Computed values

Compound & Space group & System & measured & Method & Result \\
\hline
Nb$_5$Ge$_3$ & I4/mcm, #140 & -0.5% (100) biaxial strain & unstrained Nb5Ge3 (I4/mcm): band gap = 0 eV (a metal, no gap) & hybrid DFT (HSE06) & calculated energy gap 0.0 eV \\
GaAl$_4$N$_2$P$_3$ & I-4m2, #119 & ε_[001] = -0.5%, uniaxial & - & PET-OMAD-S (machine-learned potential) & ΔE vs. the undeformed cell 0.076 meV atom⁻¹; uniaxial stress (+ tensile, − compressive) -0.312 GPa \\